Simulation summary

Mg2O7Ta2 [C2/m]; MACE-MPA-0 (machine-learned potential); cell volume per atom 14.1 Å3/atom
Rh2V [I4/mmm], with the lattice vectors of CrRh2; TM; calculated band gap E_g 0.00 eV